Relaxed structures from a DFT study of an O vacancy near the interface of nitrided SiO2 on the polar faces of 4H-SiC

They can include metastable forms and reference structures, such as a clean host or a free molecule. Learned potentials proposed many of the starting structures, and made any amorphous part.

A periodic cell (C83H3N13O61Si122), relaxed in r2SCAN:
282
Lattice="11.0972 0 0 -0.4268 11.089 0 -0.4669 -0.38 26.8402" pbc="T T T"
C 7.999 0.715 0.556
C 2.045 2.067 0.724
C 6.356 6.517 0.737
C 3.303 7.288 0.679
C 0.221 7.947 0.665
C 10.15 2.947 0.807
N 5.019 1.384 0.934
C 1.233 5.061 0.872
N 8.387 8.791 0.885
N 5.419 9.572 0.867
N 2.463 10.255 0.942
N 10.557 10.977 0.901
N 7.11 3.611 0.977
N 4.208 4.288 0.976
N 9.262 5.825 1.002
Si 9.744 1.143 1.318
Si 5.042 7.855 1.272
Si 2.007 8.553 1.318
Si 10.059 9.292 1.292
Si 7.117 10.014 1.257
Si 1.591 0.331 1.366
Si 6.693 1.91 1.365
Si 3.772 2.595 1.373
Si 0.781 3.338 1.439
Si 8.792 4.14 1.438
Si 5.857 4.782 1.436
Si 2.96 5.519 1.43
Si 8.061 7.078 1.399
Si 4.151 10.764 1.366
Si -0.146 6.252 1.46
C 9.696 1.141 3.222
C 5.006 7.775 3.194
C 2.003 8.499 3.222
C 10.138 9.242 3.21
C 7.141 10.035 3.187
C 1.589 0.385 3.255
C 6.721 1.864 3.253
C 3.723 2.598 3.268
C 0.758 3.339 3.304
C 8.844 4.093 3.306
C 5.868 4.834 3.306
C 2.894 5.568 3.299
C -0.108 6.292 3.315
C 7.992 7.059 3.277
C 4.153 10.739 3.252
Si 6.288 0.146 3.882
Si 3.297 0.875 3.898
Si 0.311 1.611 3.898
Si 8.418 2.359 3.901
Si 5.434 3.096 3.909
Si 2.463 3.834 3.926
Si 10.559 4.567 3.933
Si 7.569 5.331 3.928
Si 4.593 6.066 3.91
Si 1.601 6.79 3.909
Si 9.703 7.541 3.907
Si 6.711 8.301 3.857
Si 3.721 9.01 3.859
Si 0.734 9.744 3.874
Si 8.85 10.494 3.85
C 6.286 0.145 5.782
C 3.297 0.88 5.792
C 0.307 1.616 5.791
C 8.42 2.358 5.795
C 5.433 3.098 5.8
C 2.451 3.838 5.811
C 10.558 4.573 5.815
C 7.568 5.325 5.813
C 4.585 6.065 5.801
C 1.595 6.795 5.801
C 9.701 7.539 5.798
C 6.706 8.285 5.767
C 3.721 9.01 5.768
C 0.738 9.746 5.775
C 8.847 10.49 5.76
Si 1.589 0.383 6.412
Si 9.698 1.122 6.413
Si 6.712 1.867 6.423
Si 3.726 2.603 6.428
Si 0.741 3.34 6.434
Si 8.845 4.086 6.427
Si 5.859 4.826 6.428
Si 2.876 5.566 6.43
Si -0.115 6.305 6.426
Si 7.99 7.053 6.419
Si 5.003 7.789 6.411
Si 2.017 8.519 6.416
Si 10.128 9.265 6.41
Si 7.138 10.004 6.401
Si 4.151 10.737 6.41
C 1.589 0.385 8.297
C 9.694 1.123 8.3
C 6.707 1.874 8.313
C 3.72 2.607 8.312
C 0.736 3.341 8.32
C 8.843 4.09 8.308
C 5.854 4.823 8.317
C 2.871 5.562 8.316
C -0.119 6.307 8.311
C 7.99 7.048 8.315
C 4.999 7.784 8.301
C 2.014 8.52 8.308
C 10.128 9.269 8.301
C 7.133 10.001 8.293
C 4.149 10.74 8.305
Si -0.112 -0.095 8.943
Si 7.984 0.636 8.935
Si 4.995 1.383 8.949
Si 10.114 2.851 8.935
Si 1.16 5.076 8.95
Si 9.279 5.808 8.946
Si 6.275 6.551 8.934
Si 3.292 7.286 8.944
Si 0.303 8.031 8.946
Si 8.42 8.782 8.928
Si 5.425 9.504 8.934
Si 2.438 10.247 8.943
Si 2.018 2.1 8.951
Si 7.144 3.6 8.952
Si 4.146 4.327 8.954
C -0.112 -0.087 10.835
C 7.973 0.639 10.822
C 4.984 1.394 10.847
C 2.014 2.093 10.839
C 10.102 2.85 10.812
C 1.155 5.074 10.838
C 6.274 6.549 10.833
C 3.284 7.276 10.847
C 0.295 8.036 10.848
C 8.419 8.788 10.822
C 5.415 9.493 10.838
C 2.436 10.243 10.83
C 7.154 3.61 10.854
C 4.148 4.329 10.852
C 9.285 5.81 10.854
Si 0.716 3.316 11.421
Si 7.996 7.053 11.397
Si 7.122 10.009 11.432
Si 4.136 10.749 11.442
Si 1.586 0.38 11.533
Si 9.696 1.134 11.467
Si 6.7 1.883 11.453
Si 3.685 2.623 11.512
Si 8.876 4.083 11.505
Si 5.856 4.819 11.471
Si 2.858 5.543 11.481
Si -0.105 6.309 11.505
Si 4.982 7.76 11.463
Si 2.005 8.524 11.459
Si 10.129 9.299 11.461
C 0.686 3.293 13.216
C 9.661 1.13 13.311
C 6.69 1.899 13.321
C 7.996 7.056 13.266
C 2.016 8.515 13.332
C 4.142 10.756 13.318
C 1.6 0.345 13.443
C 3.659 2.653 13.44
C 5.877 4.825 13.375
C 2.856 5.532 13.371
C -0.097 6.341 13.449
C 4.967 7.732 13.433
C 10.113 9.324 13.36
C 7.099 9.999 13.352
C 8.902 4.1 13.476
Si 6.692 8.262 13.789
Si 6.241 0.179 13.937
Si 7.596 5.335 13.914
Si 9.684 7.612 13.907
Si 3.702 9.053 13.909
Si 3.289 0.896 13.998
Si 8.423 2.353 13.964
Si 5.411 3.117 14.008
Si 2.206 3.878 14.05
Si 1.666 6.797 14.027
Si 8.802 10.551 13.963
Si -0.363 4.547 14.071
Si 4.543 5.952 14.053
Si 0.728 9.71 14.055
Si 0.284 1.616 14.189
H 6.76 8.07 15.447
O 7.638 5.663 15.547
O 3.556 9.121 15.54
O 3.597 0.943 15.623
O 8.352 2.173 15.604
N 9.32 7.916 15.59
O 8.501 10.696 15.602
N 6.268 0.379 15.68
C 0.82 4.41 15.661
O 4.576 5.632 15.693
N 5.376 3.064 15.775
N 2.006 6.85 15.755
N 0.733 9.243 15.791
H 0.612 3.444 16.128
Si 7.94 7.145 16.096
Si 7.887 0.728 16.2
Si 2.252 8.469 16.247
Si 5.014 1.418 16.287
Si 4.978 4.437 16.746
Si -0.524 8.416 16.673
Si 1.074 5.845 16.849
O -0.113 6.935 17.211
O 7.669 7.259 17.644
O 7.83 0.781 17.781
O 3.858 3.864 17.822
O 6.049 5.133 17.767
O 2.605 8.431 17.801
O 4.803 1.438 17.897
O 10.166 9.183 18.032
O 1.384 5.517 18.486
Si 6.648 6.385 18.58
Si 3.853 2.493 18.71
O 2.332 1.942 18.842
O 0.023 0.536 18.876
O 5.529 7.48 18.965
Si 7.558 0.143 19.229
Si 2.308 8.857 19.315
O 5.842 10.229 19.276
Si 9.976 10.203 19.261
O 1.847 10.397 19.261
Si 1.521 0.722 19.493
O 8.408 10.308 19.531
O 7.54 5.852 19.79
Si 0.734 6.228 19.838
O 10.208 5.973 19.942
O 1.217 7.795 19.869
Si 5.28 8.81 19.865
O 3.693 8.855 20.142
O 7.509 1.45 20.174
O 4.449 2.616 20.204
Si 8.847 5.396 20.625
O 8.866 3.764 20.701
O -0.476 9.77 20.712
O 1.337 0.874 21.112
O 6.036 8.521 21.247
Si 7.893 2.588 21.262
O 1.263 5.667 21.288
Si 5.078 2.497 21.685
O 6.492 3.293 21.698
Si 0.179 10.713 21.875
O 8.615 5.989 22.111
O 7.678 10.4 22.127
O 5.457 0.986 22.164
O 8.603 1.846 22.522
Si 6.659 9.218 22.544
O 4.016 3.036 22.757
O 1.276 9.965 22.804
O 10.541 0.134 22.855
Si 1.343 5.771 22.901
Si 8.965 0.345 23.024
O 7.467 8.095 23.317
O 1.884 4.356 23.444
Si 7.797 6.528 23.387
O 2.389 6.904 23.394
O 5.486 9.842 23.459
Si 5.328 0.245 23.605
O 6.433 5.679 23.618
O -0.039 6.101 23.676
O 3.766 0.189 23.913
Si 3.21 3.646 24.005
Si 2.058 10.351 24.176
O 8.564 0.009 24.571
O 4.618 7.304 24.645
O 4.231 4.673 24.728
O 8.69 6.462 24.712
O 6.129 0.988 24.821
Si 5.336 5.852 24.789
Si 3.017 7.494 24.756
O 2.566 9.02 24.913
Si 10.188 6.035 25.044
O 2.649 2.552 25.059
O 1.545 0.127 25.155
O -0.036 2.136 25.216
O 8.306 2.385 25.354
Si 7.599 0.905 25.535
O 10.058 4.464 25.457
Si 1.446 1.655 25.69
Si 9.771 2.916 25.829
O 2.568 6.675 26.098
O -0.278 7.147 26.086
O 6.148 5.861 26.183
H 0.814 4.681 26.623

A periodic cell (C83H3N13O61Si122, charge +1, net moment 1 μB), relaxed in HSE06:
282
Lattice="11.0972 0 0 -0.4268 11.089 0 -0.4669 -0.38 26.8402" pbc="T T T"
C 8.003 0.714 0.572
C 2.049 2.068 0.74
C 6.352 6.519 0.745
C 3.305 7.292 0.687
C 0.216 7.943 0.669
C 10.15 2.946 0.828
C 1.232 5.062 0.892
N 8.385 8.792 0.91
N 5.419 9.573 0.893
N 10.558 10.976 0.924
N 5.021 1.384 0.959
N 7.111 3.612 1.001
N 4.209 4.289 1.001
N 9.26 5.824 1.028
N 2.464 10.255 0.965
Si 9.746 1.141 1.333
Si 5.041 7.857 1.292
Si 2.005 8.552 1.33
Si 10.059 9.29 1.306
Si 7.116 10.015 1.275
Si 1.592 0.33 1.38
Si 6.695 1.91 1.38
Si 3.775 2.595 1.392
Si 2.961 5.522 1.444
Si 8.058 7.079 1.414
Si 4.152 10.764 1.386
Si 0.784 3.337 1.454
Si 8.791 4.14 1.456
Si 5.857 4.784 1.452
Si -0.149 6.251 1.475
C 9.695 1.141 3.238
C 5.004 7.777 3.211
C 2.001 8.5 3.235
C 10.137 9.242 3.224
C 7.141 10.037 3.204
C 1.588 0.387 3.271
C 6.721 1.865 3.269
C 3.723 2.599 3.286
C 0.758 3.34 3.321
C 8.844 4.093 3.324
C 5.867 4.836 3.322
C 2.893 5.57 3.314
C -0.11 6.293 3.332
C 7.988 7.061 3.293
C 4.152 10.74 3.271
Si 6.287 0.148 3.892
Si 3.296 0.877 3.908
Si 0.31 1.612 3.905
Si 8.418 2.36 3.91
Si 5.435 3.097 3.917
Si 2.463 3.837 3.934
Si 10.558 4.567 3.94
Si 7.568 5.333 3.937
Si 4.592 6.069 3.92
Si 1.6 6.792 3.917
Si 9.7 7.542 3.915
Si 6.709 8.303 3.867
Si 3.719 9.011 3.868
Si 0.733 9.745 3.881
Si 8.85 10.494 3.858
C 6.283 0.147 5.793
C 3.295 0.882 5.803
C 0.305 1.617 5.801
C 8.418 2.359 5.806
C 5.432 3.1 5.81
C 2.449 3.841 5.821
C 10.556 4.575 5.825
C 7.566 5.328 5.823
C 4.583 6.068 5.812
C 1.593 6.798 5.811
C 9.698 7.541 5.807
C 6.704 8.288 5.777
C 3.718 9.012 5.778
C 0.736 9.748 5.784
C 8.845 10.492 5.77
Si 1.588 0.385 6.411
Si 9.695 1.124 6.412
Si 6.71 1.869 6.424
Si 3.725 2.606 6.428
Si 0.739 3.342 6.432
Si 8.843 4.088 6.425
Si 5.858 4.829 6.428
Si 2.874 5.569 6.43
Si -0.117 6.308 6.425
Si 7.987 7.055 6.42
Si 5.001 7.792 6.412
Si 2.015 8.523 6.417
Si 10.126 9.267 6.409
Si 7.135 10.006 6.402
Si 4.149 10.739 6.411
C 1.587 0.388 8.301
C 9.691 1.126 8.304
C 6.704 1.877 8.32
C 3.719 2.61 8.315
C 0.734 3.344 8.325
C 8.84 4.093 8.31
C 5.852 4.826 8.321
C 2.868 5.566 8.321
C -0.121 6.31 8.314
C 7.987 7.051 8.319
C 4.996 7.787 8.306
C 2.011 8.524 8.314
C 10.125 9.271 8.304
C 7.129 10.004 8.299
C 4.146 10.743 8.313
Si -0.115 -0.094 8.931
Si 7.98 0.639 8.927
Si 4.992 1.386 8.946
Si 2.018 2.103 8.94
Si 10.109 2.855 8.923
Si 7.141 3.604 8.947
Si 4.145 4.331 8.948
Si 1.157 5.08 8.94
Si 9.275 5.811 8.939
Si 6.271 6.554 8.93
Si 3.291 7.29 8.939
Si 0.3 8.034 8.939
Si 8.416 8.784 8.922
Si 5.421 9.506 8.931
Si 2.435 10.25 8.937
C -0.115 -0.085 10.831
C 7.967 0.641 10.823
C 4.98 1.399 10.849
C 2.014 2.095 10.836
C 10.099 2.854 10.807
C 4.145 4.333 10.848
C 1.151 5.078 10.838
C 6.269 6.553 10.831
C 3.28 7.281 10.843
C 0.291 8.038 10.844
C 8.414 8.791 10.818
C 5.41 9.496 10.839
C 2.432 10.246 10.836
C 7.152 3.614 10.852
C 9.282 5.814 10.85
Si 9.682 1.134 11.427
Si 6.695 1.891 11.444
Si 0.717 3.326 11.382
Si 7.99 7.056 11.384
Si 2 8.521 11.449
Si 10.123 9.296 11.446
Si 7.116 10.007 11.424
Si 4.137 10.754 11.436
Si 1.588 0.378 11.497
Si 3.687 2.631 11.503
Si 8.87 4.091 11.492
Si 5.854 4.824 11.461
Si 2.859 5.551 11.466
Si -0.112 6.315 11.493
Si 4.977 7.762 11.457
C 0.689 3.299 13.203
C 9.654 1.13 13.3
C 6.689 1.904 13.315
C 7.991 7.059 13.253
C 2.01 8.518 13.323
C 10.107 9.325 13.345
C 7.092 10.001 13.345
C 4.136 10.761 13.314
C 3.652 2.666 13.437
C 5.875 4.828 13.365
C 2.851 5.542 13.355
C -0.1 6.345 13.439
C 4.96 7.734 13.427
C 1.593 0.348 13.46
C 8.905 4.105 13.468
Si 6.687 8.259 13.783
Si 6.24 0.185 13.931
Si 0.27 1.617 13.91
Si 7.591 5.343 13.9
Si 9.672 7.614 13.896
Si 3.697 9.052 13.904
Si 3.306 0.908 13.995
Si 8.406 2.368 13.956
Si 5.411 3.127 14.006
Si 2.221 3.903 14.033
Si 4.541 5.953 14.048
Si 1.66 6.8 14.02
Si 8.789 10.531 13.953
Si -0.375 4.566 14.052
Si 0.716 9.683 14.052
H 6.741 8.074 15.431
O 7.64 5.668 15.527
O 3.538 9.119 15.529
O 3.599 0.959 15.614
O 8.382 2.17 15.59
C 0.846 4.38 15.618
N 9.299 7.936 15.57
O 8.516 10.718 15.583
N 6.273 0.393 15.667
O 4.558 5.613 15.678
N 2.001 6.834 15.743
N 5.38 3.067 15.766
N 0.72 9.221 15.774
H 0.623 3.416 16.089
Si 7.929 7.148 16.078
Si 7.889 0.732 16.193
Si 2.243 8.454 16.237
Si 5.02 1.428 16.284
Si 4.977 4.436 16.746
Si -0.534 8.387 16.662
Si 1.072 5.824 16.838
O -0.15 6.882 17.141
O 7.652 7.265 17.617
O 6.049 5.142 17.746
O 7.837 0.775 17.768
O 3.867 3.854 17.819
O 2.579 8.425 17.787
O 4.811 1.441 17.887
O 10.193 9.146 18.028
O 1.369 5.514 18.469
Si 6.658 6.381 18.573
Si 3.858 2.484 18.713
O 0.047 0.507 18.83
O 2.34 1.922 18.812
O 5.547 7.47 18.976
Si 7.576 0.131 19.22
Si 9.999 10.185 19.247
Si 2.312 8.845 19.309
O 5.865 10.215 19.258
O 1.859 10.385 19.265
Si 1.53 0.708 19.48
O 8.431 10.298 19.495
O 7.568 5.835 19.756
Si 0.739 6.214 19.847
O 10.219 5.954 19.944
O 1.227 7.777 19.855
Si 5.294 8.806 19.863
O 3.705 8.844 20.113
O 7.532 1.434 20.161
O 4.436 2.594 20.208
Si 8.854 5.379 20.622
O 8.87 3.75 20.693
O -0.46 9.778 20.701
O 1.325 0.884 21.086
Si 7.896 2.576 21.252
O 1.269 5.667 21.294
O 6.03 8.537 21.251
Si 5.078 2.49 21.689
O 6.491 3.282 21.664
Si 0.181 10.729 21.868
O 8.603 5.973 22.1
O 7.694 10.393 22.124
O 5.462 0.987 22.18
O 8.59 1.842 22.52
Si 6.669 9.219 22.546
O 10.54 0.15 22.837
O 4.029 3.039 22.762
O 1.281 9.999 22.801
Si 1.348 5.762 22.911
Si 8.965 0.346 23.023
O 7.478 8.085 23.299
O 1.898 4.347 23.431
Si 7.802 6.521 23.385
O 2.382 6.897 23.41
O 5.509 9.847 23.468
Si 5.341 0.243 23.619
O 6.439 5.681 23.639
O -0.03 6.079 23.694
O 3.782 0.178 23.928
Si 3.22 3.647 24.008
Si 2.061 10.36 24.181
O 8.569 0.013 24.57
O 4.611 7.304 24.642
O 4.234 4.676 24.731
O 8.703 6.464 24.702
O 6.14 0.982 24.836
Si 5.333 5.858 24.799
Si 3.013 7.496 24.764
O 2.546 9.017 24.907
O 2.655 2.561 25.067
Si 10.191 6.032 25.058
O 1.556 0.14 25.162
O -0.026 2.151 25.241
O 8.318 2.378 25.373
Si 7.61 0.902 25.544
O 10.052 4.469 25.49
Si 1.456 1.664 25.702
Si 9.777 2.918 25.851
O 2.582 6.695 26.121
O -0.288 7.141 26.11
O 6.124 5.876 26.203
H 0.807 4.68 26.644

A periodic cell (C83H3N13O61Si122), relaxed in HSE06:
282
Lattice="11.0972 0 0 -0.4268 11.089 0 -0.4669 -0.38 26.8402" pbc="T T T"
C 8.003 0.713 0.571
C 2.05 2.068 0.738
C 6.352 6.518 0.745
C 3.305 7.291 0.688
C 0.217 7.942 0.669
C 10.151 2.946 0.827
C 1.232 5.062 0.89
N 8.386 8.791 0.908
N 5.419 9.572 0.892
N 10.558 10.975 0.922
N 5.021 1.383 0.957
N 7.111 3.611 0.999
N 4.21 4.288 0.998
N 9.26 5.823 1.026
N 2.464 10.254 0.963
Si 9.746 1.14 1.335
Si 5.041 7.856 1.295
Si 2.005 8.551 1.332
Si 10.06 9.289 1.308
Si 7.117 10.014 1.278
Si 1.592 0.329 1.382
Si 6.695 1.909 1.382
Si 3.776 2.595 1.394
Si 2.962 5.52 1.446
Si 8.059 7.077 1.416
Si 4.152 10.763 1.389
Si 0.784 3.337 1.455
Si 8.791 4.139 1.458
Si 5.858 4.783 1.454
Si -0.149 6.251 1.477
C 9.696 1.14 3.236
C 5.004 7.776 3.21
C 2.002 8.499 3.234
C 10.138 9.241 3.223
C 7.141 10.036 3.202
C 1.589 0.386 3.268
C 6.721 1.864 3.268
C 3.723 2.598 3.284
C 0.758 3.339 3.318
C 8.844 4.092 3.323
C 5.868 4.835 3.321
C 2.894 5.569 3.312
C -0.11 6.292 3.33
C 7.989 7.059 3.292
C 4.152 10.739 3.27
Si 6.287 0.147 3.895
Si 3.296 0.876 3.911
Si 0.31 1.611 3.908
Si 8.418 2.359 3.913
Si 5.435 3.096 3.92
Si 2.463 3.835 3.937
Si 10.559 4.566 3.943
Si 7.569 5.332 3.941
Si 4.593 6.067 3.923
Si 1.6 6.791 3.92
Si 9.701 7.541 3.918
Si 6.71 8.302 3.87
Si 3.719 9.01 3.871
Si 0.734 9.744 3.884
Si 8.851 10.493 3.861
C 6.284 0.146 5.791
C 3.295 0.881 5.801
C 0.306 1.616 5.798
C 8.418 2.358 5.804
C 5.433 3.099 5.808
C 2.45 3.84 5.819
C 10.557 4.574 5.823
C 7.567 5.326 5.822
C 4.584 6.066 5.81
C 1.594 6.796 5.809
C 9.698 7.54 5.806
C 6.704 8.287 5.776
C 3.719 9.011 5.776
C 0.736 9.747 5.782
C 8.846 10.49 5.767
Si 1.588 0.384 6.417
Si 9.697 1.123 6.418
Si 6.71 1.868 6.429
Si 3.725 2.604 6.433
Si 0.74 3.34 6.438
Si 8.844 4.087 6.431
Si 5.858 4.827 6.434
Si 2.875 5.567 6.435
Si -0.117 6.306 6.43
Si 7.988 7.054 6.425
Si 5.001 7.79 6.417
Si 2.015 8.521 6.421
Si 10.127 9.266 6.415
Si 7.136 10.005 6.407
Si 4.149 10.738 6.416
C 1.587 0.386 8.298
C 9.692 1.124 8.301
C 6.704 1.876 8.317
C 3.718 2.608 8.314
C 0.734 3.342 8.322
C 8.841 4.091 8.309
C 5.852 4.824 8.32
C 2.869 5.564 8.318
C -0.121 6.308 8.312
C 7.988 7.049 8.318
C 4.997 7.786 8.304
C 2.012 8.522 8.311
C 10.126 9.27 8.303
C 7.13 10.002 8.296
C 4.147 10.742 8.308
Si -0.114 -0.094 8.942
Si 7.981 0.638 8.934
Si 2.017 2.101 8.95
Si 10.111 2.852 8.933
Si 1.158 5.078 8.948
Si 9.277 5.809 8.946
Si 6.272 6.553 8.935
Si 3.29 7.288 8.944
Si 0.3 8.033 8.945
Si 8.418 8.784 8.927
Si 5.422 9.505 8.935
Si 2.435 10.248 8.943
Si 4.992 1.385 8.95
Si 7.142 3.602 8.953
Si 4.144 4.328 8.954
C -0.114 -0.085 10.83
C 7.97 0.641 10.818
C 4.98 1.398 10.846
C 2.013 2.093 10.834
C 10.099 2.852 10.805
C 4.145 4.331 10.848
C 1.152 5.076 10.832
C 6.271 6.55 10.831
C 3.281 7.278 10.842
C 0.291 8.037 10.843
C 8.415 8.79 10.818
C 5.412 9.494 10.836
C 2.432 10.245 10.827
C 7.152 3.612 10.851
C 9.283 5.811 10.85
Si 6.697 1.886 11.446
Si 0.714 3.318 11.408
Si 7.993 7.055 11.388
Si 7.118 10.011 11.426
Si 4.133 10.752 11.436
Si 1.582 0.382 11.529
Si 9.693 1.136 11.458
Si 3.681 2.626 11.509
Si 8.874 4.085 11.5
Si 5.853 4.82 11.465
Si 2.855 5.545 11.473
Si -0.108 6.311 11.498
Si 4.977 7.761 11.459
Si 2.002 8.525 11.451
Si 10.125 9.301 11.452
C 0.683 3.293 13.2
C 9.658 1.133 13.299
C 6.687 1.903 13.313
C 7.994 7.058 13.255
C 2.012 8.515 13.322
C 10.108 9.328 13.347
C 7.094 10.001 13.342
C 4.138 10.759 13.309
C 1.595 0.346 13.436
C 3.65 2.66 13.435
C 5.874 4.826 13.366
C 2.852 5.535 13.359
C -0.101 6.343 13.437
C 4.963 7.732 13.425
C 8.903 4.102 13.466
Si 6.69 8.262 13.775
Si 6.239 0.183 13.925
Si 7.594 5.337 13.899
Si 9.681 7.616 13.892
Si 3.697 9.053 13.897
Si 8.796 10.555 13.948
Si 3.285 0.9 13.988
Si 8.421 2.354 13.952
Si 5.405 3.119 13.999
Si 2.197 3.886 14.036
Si 4.538 5.95 14.044
Si 1.66 6.796 14.016
Si 0.723 9.709 14.04
Si -0.365 4.548 14.051
Si 0.278 1.622 14.177
H 6.748 8.08 15.431
O 7.636 5.67 15.527
O 3.546 9.12 15.525
O 3.598 0.947 15.608
O 8.35 2.175 15.591
C 0.834 4.405 15.63
N 9.313 7.925 15.572
O 8.495 10.703 15.583
N 6.266 0.386 15.665
O 4.566 5.62 15.68
N 2.004 6.846 15.741
N 5.372 3.064 15.763
N 0.724 9.234 15.77
H 0.615 3.439 16.092
Si 7.932 7.153 16.067
Si 7.885 0.731 16.182
Si 2.242 8.467 16.225
Si 5.012 1.421 16.272
Si 4.977 4.433 16.737
Si -0.527 8.407 16.655
Si 1.07 5.84 16.83
O -0.126 6.919 17.177
O 7.651 7.267 17.61
O 6.05 5.136 17.747
O 7.831 0.774 17.764
O 3.873 3.859 17.824
O 2.583 8.441 17.78
O 4.805 1.437 17.881
O 10.182 9.172 18.02
O 1.375 5.519 18.469
Si 6.66 6.38 18.56
Si 3.862 2.485 18.705
O 2.342 1.934 18.833
O 0.04 0.526 18.852
O 5.549 7.466 18.979
Si 7.573 0.135 19.21
Si 9.994 10.198 19.244
Si 2.311 8.853 19.299
O 5.865 10.214 19.26
O 1.853 10.393 19.272
Si 1.528 0.718 19.484
O 8.427 10.31 19.51
O 7.568 5.84 19.751
Si 0.742 6.222 19.833
O 10.22 5.958 19.946
O 1.229 7.785 19.857
Si 5.291 8.805 19.856
O 3.702 8.848 20.108
O 7.522 1.435 20.16
O 4.448 2.593 20.203
Si 8.854 5.382 20.613
O 8.868 3.752 20.69
O -0.465 9.778 20.701
O 1.328 0.885 21.097
Si 7.896 2.575 21.247
O 1.268 5.675 21.289
O 6.019 8.538 21.253
Si 5.081 2.487 21.683
O 6.495 3.28 21.675
Si 0.18 10.725 21.865
O 8.601 5.97 22.097
O 7.688 10.392 22.129
O 5.462 0.985 22.18
O 8.597 1.84 22.513
Si 6.663 9.218 22.544
O 10.539 0.14 22.841
O 4.03 3.035 22.758
O 1.279 9.994 22.802
Si 1.348 5.765 22.902
Si 8.965 0.345 23.021
O 7.473 8.083 23.296
O 1.9 4.349 23.423
Si 7.801 6.52 23.379
O 2.381 6.898 23.409
O 5.507 9.845 23.473
Si 5.341 0.243 23.619
O 6.44 5.679 23.639
O -0.028 6.077 23.693
O 3.781 0.178 23.929
Si 3.219 3.646 24
Si 2.059 10.359 24.178
O 8.569 0.016 24.569
O 4.611 7.303 24.638
O 4.233 4.675 24.726
O 8.704 6.466 24.696
O 6.14 0.982 24.836
Si 5.333 5.857 24.797
Si 3.013 7.496 24.764
O 2.548 9.018 24.906
O 2.651 2.563 25.061
Si 10.191 6.032 25.056
O 1.556 0.141 25.16
O -0.026 2.152 25.24
O 8.318 2.379 25.372
Si 7.61 0.902 25.545
O 10.05 4.468 25.486
Si 1.456 1.664 25.702
Si 9.776 2.918 25.852
O 2.584 6.695 26.119
O -0.289 7.141 26.108
O 6.121 5.876 26.202
H 0.809 4.681 26.642
